Simulation summary

1. CH2OH adsorbed on (110)-oriented molybdenum after prior adsorption of 2.3 C₅H₅ groups per nm², surface cell area 1.75 nm²: r²SCAN+rVV10//rev-vdW-DF2 (remark: the same calculation in rev-vdW-DF2 missed its lab check on clean surfaces; the clean surface's cell may differ in width) coverage-induced change in adsorption energy from the clean surface (positive if weaker) 0.16 eV